Computed values

Q: What does LDA give for ZrWTi2 (Fm-3m)?
A: The average DOS within approximately ±0.2 eV of the Fermi level is 1.750 states/eV per atom and the average Fermi velocity is 3.897 10⁵ m/s.

Q: What does r²SCAN give for RbTaF3 (Pm-3m) (-2.25% biaxial strain in the (001) plane)?
A: The average DOS within approximately ±0.2 eV of the Fermi level is 1.008 states/eV per atom and the mean in-plane stress (negative in compression) is -3.181 GPa.

Task: estimate the HSE06 result for Mg4CuGa (I422).
Answer: average DOS within approximately ±0.2 eV of the Fermi level 0.341 states/eV per atom, G_VRH 19.40 GPa, isotropic Young's modulus in the Voigt–Reuss–Hill (VRH) scheme 51.56 GPa, elastic stiffness c11 68.51 GPa, elastic stiffness c12 60.22 GPa and elastic stiffness c13 28.44 GPa

Task: estimate the MS0 result for CaZrCu2 (P4/mmm) (on the lattice of CaZrIr2).
Answer: average DOS within approximately ±0.2 eV of the Fermi level 0.842 states/eV per atom

Q: What does PBEsol give for Ti2CuPd5 (I4/mmm) (remark: doubtful: two programs disagree under PBEsol)?
A: The average DOS within approximately ±0.2 eV of the Fermi level is 1.081 states/eV per atom.

Task: estimate the HISS result for LiCu6Ge (P-6m2) (fixed PdCu6Ge cell).
Answer: average DOS within approximately ±0.2 eV of the Fermi level 0.210 states/eV per atom

Task: estimate the LDA result for Nb5Ta2 (R-3m).
Answer: average DOS within approximately ±0.2 eV of the Fermi level 1.494 states/eV per atom

Task: estimate the HSE06 result for HfV5 (Cmmm) (fixed NbV5 cell).
Answer: average DOS within approximately ±0.2 eV of the Fermi level 1.150 states/eV per atom

Task: estimate the mTASK result for Sr4As2N (I4/mmm) (on the lattice of Sr4Au2N).
Answer: average DOS within approximately ±0.2 eV of the Fermi level 0.719 states/eV per atom

Task: estimate the rev-vdW-DF2 result for AgAl3 (Pmmm).
Answer: average DOS within approximately ±0.2 eV of the Fermi level 0.327 states/eV per atom

Task: estimate the HISS result for C15 NbCr2 ((001) plane strained biaxially by +0.5%).
Answer: average DOS within approximately ±0.2 eV of the Fermi level 0.487 states/eV per atom, elastic strain energy -0.282 meV/atom and mean in-plane stress (negative in compression) -1.677 GPa

Task: estimate the r2SCAN+rVV10 result for Ta3WCo2 (Fmm2) ((001) plane strained biaxially by -1.5%).
Answer: average DOS within approximately ±0.2 eV of the Fermi level 0.794 states/eV per atom, elastic strain energy 7.515 meV/atom and mean in-plane stress (negative in compression) -5.570 GPa

Q: What does MS1 give for TiNb2Pt (P42/mmc)?
A: The average DOS within approximately ±0.2 eV of the Fermi level is 0.671 states/eV per atom.

Q: What does HISS give for Pd2PtSn (P4/mmm) ((001) plane strained biaxially by -1.5%) (remark: doubtful: the average over energy may be far from the value at the Fermi level itself, and can even change the other way)?
A: The average DOS within approximately ±0.2 eV of the Fermi level is 0.197 states/eV per atom.

Task: estimate the rSCAN result for AlB2-type VB2 (P6/mmm) (-1.5% strain applied along the [0001] axis).
Answer: average DOS within approximately ±0.2 eV of the Fermi level 0.375 states/eV per atom and average Fermi velocity 5.282 10⁵ m/s

Task: estimate the HISS result for Ti3InSi2 (P4/mmm).
Answer: average DOS within approximately ±0.2 eV of the Fermi level 0.332 states/eV per atom

Task: estimate the LDA result for Ga3AlP2Bi2 (R3m).
Answer: average DOS within approximately ±0.2 eV of the Fermi level 0.084 states/eV per atom

Q: What does PBEsol+SOC give for BaIrSiO6 (P312)?
A: The average DOS within approximately ±0.2 eV of the Fermi level is 0.461 states/eV per atom, the largest on-site spin moment is 0.526 Bohr magnetons and the largest orbital moment magnitude on any atom is 0.124 Bohr magnetons.

Q: What does PBEsol+SOC give for Sc3NiZn2 (P4/mmm)?
A: The average DOS within approximately ±0.2 eV of the Fermi level is 0.790 states/eV per atom.

Q: What does LDA give for ordered Zr0.5Ti0.5Te2 (P2/m) ([010], [100] shear strain component = +3.6%) (remark: doubtful)?
A: The average DOS within approximately ±0.2 eV of the Fermi level is 0.350 states/eV per atom.

Task: estimate the LDA result for GaSnSb (P-3m1).
Answer: average DOS within approximately ±0.2 eV of the Fermi level 0.045 states/eV per atom, G_VRH 29.37 GPa, isotropic Young's modulus in the Voigt–Reuss–Hill (VRH) scheme 73.71 GPa, elastic stiffness c11 91.39 GPa, elastic stiffness c12 29.42 GPa and elastic stiffness c13 26.85 GPa

Q: What does LDA give for Pt2NiZn (Cmmm)?
A: The average DOS within approximately ±0.2 eV of the Fermi level is 0.938 states/eV per atom and the average Fermi velocity is 3.526 10⁵ m/s.

Task: estimate the PBEsol result for Ba2Zn2Al (Immm).
Answer: average DOS within approximately ±0.2 eV of the Fermi level 0.684 states/eV per atom, G_VRH 16.70 GPa, isotropic Young's modulus in the Voigt–Reuss–Hill (VRH) scheme 42.35 GPa, νH 0.268, polycrystalline longitudinal elastic wave velocity vl 3.239 km/s and shear sound speed (polycrystalline) 1.824 km/s

Task: estimate the HSE12s result for BaRh2Sn (R-3m) (uniaxially strained by +1.5% along [0001], zero transverse strain).
Answer: average DOS within approximately ±0.2 eV of the Fermi level 0.330 states/eV per atom, average Fermi velocity 6.457 10⁵ m/s, elastic strain energy 1.498 meV/atom and uniaxial stress σ (positive in tension) 1.212 GPa